DFT results

At the r²SCAN+rVV10 with HSE06 band edges level, the point defect V_O in C6H4N4O3Zn [#14] (Wyckoff position 4e at (0.29, 0.55, 0.7), chemical potentials fixed by the host's decomposition products) (remark: further charges may be stable; Its formation energy is below zero at every Fermi level, so either the crystal takes up this defect in bulk, or a competing phase that would limit it isn't listed) shows a formation energy with the Fermi level at midgap of -1.69 eV.
At the hybrid DFT (HSE06) level, diffusion of interstitial Si in bulk 2H-WSe2 [#194] (charge state +2) shows a migration barrier within the (0 0 1) plane of 1.13 eV.
According to r²SCAN+U, the F6 Ni1 Sr1 Zn1 (10-11) surface [#163] (outermost layer F, subsurface F and Zn, from the bulk band edges) has a valence band maximum below the vacuum level of 7.60 eV.
At the DD-RSH-CAM level, the point defect V_O in ordered Ge0.25Si0.75O2 [#154] (Wyckoff 6c, x = 0.21, y = 0.64, z = 0.8) (remark: further charges may be stable) shows a (0/2+) level relative to the valence band maximum of 4.78 eV and a (0/2+) level's depth below the conduction band minimum of 5.18 eV.
At the r²SCAN+rVV10 with HSE06 band edges level, La on Ba's site in BaSb2Se4 [P21/c] (site 4e at 0.34 0.7 0.9, in the growth that favours it most) (remark: further charges may be stable) shows a formation energy in the +1 charge state with the Fermi level at the valence band maximum of -0.76 eV.
According to DFT (r2SCAN), the In3 Mg5 (001) surface [#69] (outermost layer 2 Mg, subsurface In) has a workfunction of 3.55 eV.
At the r²SCAN+U+rVV10 level, the Cr1 F4 (100) surface [#15] (outermost layer F, subsurface F and CrF, from the bulk band edges) shows an E_vac − E_CBM of 8.07 eV.
At the r²SCAN+rVV10 level, the Cs1 Dy1 Se3 Zn1 (011) surface [#63] (outermost layer Zn, subsurface Se, Se, Se and Cs) shows a surface energy σ of 0.51 J/m2.